Calculated properties

DFT (PBEsol) predicts that a freestanding sheet of PbO (biaxial strain ε$_∥$ = +0.5%) has a mean distance to the closest neighbouring atom of 2.228 angstrom, a height difference Δz between the highest and lowest atoms of 2.702 angstrom, a shortest Pb nearest-neighbour distance of 2.228 angstrom and a maximum first-shell bond length around lead of 2.472 angstrom.
DFT (PBEsol) gives Al$_4$NbTa in P2, No. 3 (lattice fixed to that of TaNbSi$_4$) a mean distance to the closest neighbouring atom of 2.669 angstrom and an average distance from the Al site to its first coordination shell of 2.860 angstrom.
DFT (PBE) gives a freestanding sheet of In$_2$Te$_2$S a mean distance to the closest neighbouring atom of 2.877 angstrom, a height difference Δz between the highest and lowest atoms of 6.663 angstrom, a unit-cell edge length a of 4.100 angstrom and an average distance from the In site to its 6 nearest neighbors of 2.895 angstrom.
DFT (PBE) gives Co$_7$Zr$_4$Ge$_6$ in Im$\bar{3}$m, No. 229 (+3% strain along the [001] axis, no transverse cell relaxation) a mean distance to the closest neighbouring atom of 2.528 angstrom, a shortest Ge nearest-neighbour distance of 2.432 angstrom and a maximum first-shell bond length around germanium of 2.892 angstrom.
DFT (PBE) gives 4H-Ge in P6$_3$/mmc, No. 194 ([1$\bar{1}$00]–[11$\bar{2}$0] shear strain: +5.4%) a mean distance to the closest neighbouring atom of 2.476 angstrom, a shortest Ge nearest-neighbour distance of 2.476 angstrom and a maximum first-shell bond length around germanium of 2.516 angstrom.
PBE+D3(BJ) predicts that WReSe4 in Cm (+1.6% biaxial strain in the (100) plane, other dimensions held) has a mean distance to the closest neighbouring atom of 2.519 angstrom, a shortest Re nearest-neighbour distance of 2.495 angstrom and a maximum first-shell bond length around rhenium of 2.546 angstrom.
DFT (LDA) gives SnSi$_5$C$_6$ in P3m1, No. 156 (+3% strain along the [11$\bar{2}$0] axis, no transverse cell relaxation) a mean distance to the closest neighbouring atom of 1.898 angstrom, a shortest Si nearest-neighbour distance of 1.851 angstrom and a maximum first-shell bond length around silicon of 1.951 angstrom.
DFT (r2SCAN) predicts that AgBaAs in P6$_3$/mmc, No. 194 ((10$\bar{1}$0)-plane biaxial strain: +3%, cell clamped out of plane) has a mean distance to the closest neighbouring atom of 2.963 angstrom, a shortest Ba nearest-neighbour distance of 3.527 angstrom and a maximum first-shell bond length around barium of 3.587 angstrom.
DFT (PBE) gives Nb$_3$N$_5$ in Cmcm, No. 63 (+3.6% strain along the [100] axis, no transverse cell relaxation) a mean distance to the closest neighbouring atom of 2.017 angstrom, a shortest N nearest-neighbour distance of 1.941 angstrom and a maximum first-shell bond length around nitrogen of 2.331 angstrom.
DFT (PBEsol) gives PtNiAl2 in P4/mmm (+1.12% shear strain between [010] and [001]) a mean distance to the closest neighbouring atom of 2.528 angstrom, a shortest Ni nearest-neighbour distance of 2.495 angstrom and a maximum first-shell bond length around nickel of 2.514 angstrom.
DFT (PBE) predicts that Pt$_4$MoTaSi$_6$ in Pm, No. 6 (+1.6% strain along the [001] axis, no transverse cell relaxation) has a mean distance to the closest neighbouring atom of 2.470 angstrom, a shortest Ta nearest-neighbour distance of 2.597 angstrom and a maximum first-shell bond length around tantalum of 3.004 angstrom.
DFT (PBEsol) gives In$_2$Ag$_3$Au in P$\bar{6}$m2, No. 187 (lattice fixed to that of AuCu$_3$In$_2$) a mean distance to the closest neighbouring atom of 2.640 angstrom and an average distance from the Ag site to its first coordination shell of 2.884 angstrom.
DFT (PBEsol) predicts that Cd$_2$SSe in P3m1, No. 156 ((0001)-plane biaxial strain: +2.25%, cell clamped out of plane) has a mean distance to the closest neighbouring atom of 2.590 angstrom, a shortest Cd nearest-neighbour distance of 2.557 angstrom and a maximum first-shell bond length around cadmium of 2.675 angstrom.
DFT (PBE) gives NdOCl in Cmme, No. 67 (+2% strain along the [100] axis, no transverse cell relaxation) a mean distance to the closest neighbouring atom of 2.618 angstrom, a shortest O nearest-neighbour distance of 2.349 angstrom and a maximum first-shell bond length around oxygen of 2.349 angstrom.
DFT (PBEsol) predicts that alpha-quartz SiO$_2$ in P3$_1$21, No. 152 ((0001)-plane biaxial strain: +2.25%, cell clamped out of plane) has a mean distance to the closest neighbouring atom of 1.622 angstrom, a shortest Si nearest-neighbour distance of 1.622 angstrom and a maximum first-shell bond length around silicon of 1.624 angstrom.
DFT (PBEsol) gives AlAs in P6$_3$mc, No. 186 (lattice fixed to that of AlP) a mean distance to the closest neighbouring atom of 2.368 angstrom and an average distance from the As site to its 4 nearest neighbors of 2.369 angstrom.
rev-vdW-DF2 predicts that Ga$_2$Ge$_2$Se$_2$S$_3$ in P3m1, No. 156 (lattice fixed to that of Sc$_2$Ge$_2$Se$_2$S$_3$) has a mean distance to the closest neighbouring atom of 2.606 angstrom.
DFT (PBEsol) gives AlIn$_2$Cu$_3$O$_6$ in P$\bar{3}$m1, No. 164 ((10$\bar{1}$0)-plane biaxial strain: +1%, cell clamped out of plane) a mean distance to the closest neighbouring atom of 1.916 angstrom, a shortest O nearest-neighbour distance of 1.849 angstrom and a maximum first-shell bond length around oxygen of 2.040 angstrom.
r2SCAN+D3(BJ) predicts that NbSTe in P$\bar{6}$m2, No. 187 (lattice fixed to that of ReSTe) has a mean distance to the closest neighbouring atom of 2.623 angstrom and an average distance from the Nb site to its 6 nearest neighbors of 2.623 angstrom.
DFT (PBE) predicts that ZrRuSi in P-62m (-3% biaxial strain in the (0001) plane, other dimensions held) has a mean distance to the closest neighbouring atom of 2.540 angstrom, a shortest Ru nearest-neighbour distance of 2.444 angstrom and a maximum first-shell bond length around ruthenium of 3.009 angstrom.
DFT (PBE) gives a freestanding sheet of WTaS$_4$ a mean distance to the closest neighbouring atom of 2.436 angstrom, a height difference Δz between the highest and lowest atoms of 3.135 angstrom, a unit-cell edge length a of 3.271 angstrom, a b-axis lattice constant of 5.685 angstrom and an average distance from the S site to its 3 nearest neighbors of 2.449 angstrom.
DFT (PBEsol) gives PdPt$_2$Co$_3$ in P4/mmm, No. 123 (+1.6% strain along the [110] axis, no transverse cell relaxation) a mean distance to the closest neighbouring atom of 2.615 angstrom, a shortest Co nearest-neighbour distance of 2.613 angstrom and a maximum first-shell bond length around cobalt of 2.671 angstrom.
DFT (PBEsol) predicts that MoZrO$_5$ in Pm, No. 6 ((010)-plane biaxial strain: +2%, cell clamped out of plane) has a mean distance to the closest neighbouring atom of 1.886 angstrom, a shortest O nearest-neighbour distance of 1.769 angstrom and a maximum first-shell bond length around oxygen of 2.227 angstrom.
DFT (PBEsol) predicts that β-Si$_3$N$_4$ ((10$\bar{1}$0)-plane biaxial strain: -2.25%, cell clamped out of plane) has a mean distance to the closest neighbouring atom of 1.711 angstrom, a shortest Si nearest-neighbour distance of 1.709 angstrom and a maximum first-shell bond length around silicon of 1.724 angstrom.
DFT (PBE) gives Mn$_2$Rh$_2$SbIn$_3$ in Pm, No. 6 (lattice fixed to that of Mn$_2$Rh$_2$SbBi$_3$) a mean distance to the closest neighbouring atom of 2.720 angstrom and an average distance from the In site to its 6 nearest neighbors of 2.872 angstrom.
DFT (PBEsol) gives HgZnSTe in R3m, No. 160 (lattice fixed to that of CdHgSTe) a mean distance to the closest neighbouring atom of 2.531 angstrom and an average distance from the Zn site to its 4 nearest neighbors of 2.622 angstrom.
DFT (PBEsol) predicts that AgNaBr2 in R-3m (on the lattice of AgNaCl2) has a mean distance to the closest neighbouring atom of 2.754 angstrom and an average distance from the Br site to its 6 nearest neighbors of 2.763 angstrom.
DFT (LDA) gives Al3BP4 in R3m (on the lattice of Al3BAs4) a mean distance to the closest neighbouring atom of 2.282 angstrom and an average distance from the P site to its first coordination shell of 2.356 angstrom.
DFT (LDA) gives ZrVSiGe in Pmm2 (on the lattice of ZrTiSiGe) a mean distance to the closest neighbouring atom of 2.603 angstrom and an average distance from the V site to its 10 nearest neighbors of 2.739 angstrom.
DFT (PBE) predicts that Ti2TaNi3Ge3 in Amm2 (on the lattice of Ti2TaPd3Ge3) has a mean distance to the closest neighbouring atom of 2.582 angstrom and an average distance from the Ni site to its first coordination shell of 2.784 angstrom.
DFT (PBE) predicts that B20 RuSi ((110)-plane biaxial strain: +1.5%, cell clamped out of plane) has a mean distance to the closest neighbouring atom of 2.403 angstrom, a shortest Ru nearest-neighbour distance of 2.395 angstrom and a maximum first-shell bond length around ruthenium of 2.941 angstrom.
DFT (r2SCAN) predicts that PbHfO3 in Pm-3m (on the lattice of PbTiO3) has a mean distance to the closest neighbouring atom of 2.133 angstrom and an average distance from the Hf site to its 6 nearest neighbors of 1.970 angstrom.